Calculated properties

Formula	Symmetry	Case	Method	Remark	Result
FeNiF4	Cmmm	-	LAK	-	highest spin magnetic moment among all atomic sites 3.761 μB
Na6TiV2F18	P-3m1	-	r2SCAN	-	highest spin magnetic moment among all atomic sites 0.970 μB
vanadium selenide VSe	#63	at 4 gigapascals	LDA	-	highest spin magnetic moment among all atomic sites 2.373 μB
cesium manganese vanadium oxide Cs3Mn2VO6	#2	-	PBE+U	-	highest spin magnetic moment among all atomic sites 3.820 μB
Mn-Cu-Zn compound MnCu4Zn	#186	-	PBE	-	highest spin magnetic moment among all atomic sites 3.810 μB
hafnium titanium tantalum oxide HfTiTa2O8	#21	-	vdW-DF-cx	-	highest spin magnetic moment among all atomic sites 0.872 μB
Zr2Ni3Ga	P63/mmc	-	PBE	-	highest spin magnetic moment among all atomic sites 0.000 μB
titanium cobalt silicide Ti3Co2Si3	#193	-	PBE	-	highest spin magnetic moment among all atomic sites 0.000 μB
silver chromium tantalum oxide AgCrTaO5	#15	-	PBE+U	-	highest spin magnetic moment among all atomic sites 1.970 μB
Li7Mn4CoO12	C2	+1% biaxial strain in the (001) plane	LDA	not the ground state	highest spin magnetic moment among all atomic sites 3.282 μB
magnesium chromium manganese oxide Mg2CrMn2O8	#31	-	r2SCAN	-	highest spin magnetic moment among all atomic sites 2.920 μB
orthorhombic perovskite GaGdO3	-	-	PBE+U	-	highest spin magnetic moment among all atomic sites 6.840 μB
VLiSiO4	#63	-	r2SCAN	-	highest spin magnetic moment among all atomic sites 1.850 μB
calcium manganese nitride Ca6MnN5	#193	antiferromagnetic order between adjacent (0001) planes	PBEsol	-	highest spin magnetic moment among all atomic sites 1.725 μB; E − EFM (FM-initialized reference) -1.22 meV per Mn atom
barium cobalt nickel arsenide BaCoNiAs2	#119	-	LDA	doubtful	highest spin magnetic moment among all atomic sites 0.303 μB
CrPCl	-	two-dimensional (2D) nanosheet, uniaxial ΔL/L0 = +3% along the in-plane direction orthogonal to a shortest lattice vector	r2SCAN	-	highest spin magnetic moment among all atomic sites 2.695 μB